r2SCAN with semicore states predicts that an O atom (bonded to 3 In and 1 Zn at 1.91 to 2.46 Å) in amorphous In-Ga-Zn oxide (In:Ga:Zn = 3:1:1) (defect-free, quenched sample 6) (remark: such values missed their lab check; a learned potential made the glass; the sign means little, as η is near 1) has an electric quadrupole coupling constant C_Q of the O-17 nucleus of -3.10 MHz.
r²SCAN gives an As dangling-bond centre with one As, one Ga and one In neighbour near the interface of Al2O3 and As-terminated In0.5Ga0.5As(001) (1.4 Å into the In0.5Ga0.5As from interface 2, the lower As-terminated (001) face of In0.5Ga0.5As against Al2O3, total charge 0, reaction: As-H + H2O → As-OH + H2) (remark: one path at one site in one model; an end point may not be fully relaxed; may include a change elsewhere in the stack; the path dips below its start; not checked against measurements) an energy of the initial state with respect to a lone neutral passivated site and a free H2O molecule of -0.74 eV.
PBEsol gives 6-atom Re cluster on α-cristobalite SiO2(101) with 4.9 F per 100 Å² (putative global minimum, unreacted with the surface) (remark: the same calculation in r2SCAN+rVV10 missed its lab check; rests on an intact structure that is metastable against reacting with the surface) an E_b = [n E_adatom/slab − E_cluster/slab − (n − 1) E_slab]/n of 4.99 eV, an energy per metal atom referenced to the bulk phase of the metal of 3.74 eV, a per-atom atomisation energy of the adsorbed cluster into gas-phase atoms, leaving the clean slab of 5.05 eV and an energy cost of dividing into two surface-bound clusters with 3 and 3 atoms of 11.07 eV.
B3LYP-D4/C-PCM with no outer waters gives aqueous [Co(C3H4N2)2(OH)(H2O)2]⁺ (trigonal bipyramidal, quartet, ligand bound by 2 ring N, protonated at ring N ×2; ligand, in any protonation state: imidazole) an O–H bond length of the H with the most positive partial charge of 0.971 Å, a zero-point energy of 544.8 kJ mol⁻¹ and a ligancy of Co of 5.
LDA predicts that Sr-substituted polar orthorhombic HfO2 with Sr on 6.25% of cation sites and 3.12% of the O sites vacant to compensate it (ε_xx = ε_yy = +2% referred to the polar phase's (001) plane, this phase's own lowest-energy orientation, one SQS realization, Hf30Sr2O62) (remark: not checked against measurements) has a pseudocubic lattice parameter, shortest axis of 4.928 Å, an intermediate pseudo-cubic cell parameter of 5.081 Å and a max(a_pc, b_pc, c_pc) of 5.311 Å.
HSE06 ΔSCF on r2SCAN+rVV10 geometries gives a Cl atom (bonded to Hf of the surface) of intact adsorbed SOCl2 on hydroxylated monoclinic HfO2(-111) surface (2.3 terminal OH/nm², 2.3 bridging OH/nm²) (areal coverage of 0.76 per square nanometer) (remark: its lab check passed, but had no case like this; partly dissociated, with a bond stretched by over 18%; at best metastable, as a reacted form is lower) a Cl 2p3/2 binding energy (referenced to the vacuum level of the adsorbate-free surface, calibrated to one measured line) of 203.15 eV.
LAK on r2SCAN geometries predicts that an O atom (bonded to 4 Zn; 2.93 Å from the defect) at an O vacancy holding one H (charge +1; as H on metal; the missing O was bonded to 2 In and 2 Zn; nearest metals Zn at 1.9 Å, In at 2.3 Å, Zn at 2.6 Å, In at 2.7 Å and Zn at 3.1 Å) in a-InZnO (In:Zn = 1:2) (remark: such values missed their lab check; a learned potential made the glass) has an electric quadrupole coupling constant C_Q of the O-17 nucleus of -3.52 MHz.
RPBE gives a Si dangling bond (backed by two Si and one Ge, a model of the Pb1 centre) near the interface of SiO2 on Si0.5Ge0.5(001) strained to Si (1.0 Å into the Si0.5Ge0.5 from interface 1, total charge 0, reaction: Si• + HF → Si-F + H) (remark: one path at one site in one model; not checked against measurements) a ΔE_rxn (separated reactants → separated products) of 0.89 eV.